## Ca3CoSi2O8 (C2/c)
PBE+U results
unit cell dimension a: 9.621 Å
lattice parameter b: 5.295 Å
c lattice constant: 13.43 Å
β (conventional cell): 92.20 deg

## Sc3InGaN5 (I4mm), uniaxial strain ε = -0.5% along [001]
DFT-PBEsol results
unit cell dimension a: 3.167 Å
c lattice constant: 22.23 Å
crystal density: 5.801 g/cm^3
average nearest-neighbor distance ⟨d_NN⟩: 2.158 Å
d_min(Sc–first shell): 2.115 Å
first-shell Sc bond distance (max.): 2.323 Å

## ZrTi2N3 (P2/m)
DFT-PBEsol results
unit cell dimension a: 5.316 Å
lattice parameter b: 3.070 Å
c lattice constant: 7.514 Å
crystal density: 6.201 g/cm^3
average nearest-neighbor distance ⟨d_NN⟩: 2.142 Å
β (conventional cell): 90.13 deg

## K3CoTi7O17 (Cm)
PBE+U results
unit cell dimension a: 15.76 Å
lattice parameter b: 3.831 Å
c lattice constant: 12.08 Å
β (conventional cell): 96.20 deg

## ReRh (P4/mmm), uniaxial strain ε = +2% along [110]
DFT-PBE results
unit cell dimension a: 2.709 Å
c lattice constant: 3.946 Å
crystal density: 16.59 g/cm^3
average nearest-neighbor distance ⟨d_NN⟩: 2.709 Å
d_min(Re–first shell): 2.709 Å
first-shell Re bond distance (max.): 2.769 Å

## AlTaO4 (P-4m2), at 4.5 GPa
DFT-PBEsol results
unit cell dimension a: 3.369 Å
c lattice constant: 5.050 Å
crystal density: 7.878 g/cm^3
average nearest-neighbor distance ⟨d_NN⟩: 1.905 Å
lab value: AlTaO4 (alumotantite, Pbcn) at ambient pressure: density = 7.47 g/cm³

## AuIn4 (Ccce), (010)-plane biaxial strain: +2%
DFT-r2SCAN results
unit cell dimension a: 6.559 Å
lattice parameter b: 11.77 Å
c lattice constant: 6.556 Å
crystal density: 8.611 g/cm^3
average nearest-neighbor distance ⟨d_NN⟩: 2.876 Å
d_min(Au–first shell): 2.876 Å

## SnGeSi2O8 (Cmm2), (001)-plane biaxial strain: -3%
DFT-r2SCAN results
unit cell dimension a: 5.939 Å
lattice parameter b: 6.078 Å
c lattice constant: 5.867 Å
crystal density: 5.888 g/cm^3
average nearest-neighbor distance ⟨d_NN⟩: 1.799 Å
d_min(O–first shell): 1.748 Å